DFT results

| Compound | Symmetry | Functional | Total magnetic moment per atom [μ_B/atom] |
|---|---|---|---|
| hexagonal Ra-Au compound RaAu | P63/mmc, hexagonal | r2SCAN | 0.00 |
| rhombohedral uranyl difluoride | R-3m, rhombohedral | r²SCAN+rVV10 | 0.00 |
| KTi2N3 | P-3m1 | PBEsol | 0.00 |
| monoclinic chromium tetraphosphide | C2/c, monoclinic | PBEsol | 0.00 |
| La7Al | P4/mmm | r2SCAN | 0.00 |
| kieserite-type MgSeO4·H2O | C2/c, monoclinic | r2SCAN | 0.00 |
| CsBiO2 | P-3m1 | r2SCAN | 0.00 |
| tetragonal thallium tin sulfide Tl4SnS3 | I4cm, tetragonal | r²SCAN+rVV10 | 0.00 |
| trigonal thallium gold sulfide TlAu3S2 | P-3m1, trigonal | r²SCAN+rVV10 | 0.00 |
| orthorhombic thorium molybdenum boride ThMo2B6 | Immm, orthorhombic | r2SCAN | 0.00 |
| orthorhombic lanthanum bismuth molybdenum oxide LaBiMoO6 | Pcca, orthorhombic | r2SCAN | 0.00 |
| KAu4Cd2 | I4/mmm | r2SCAN | 0.00 |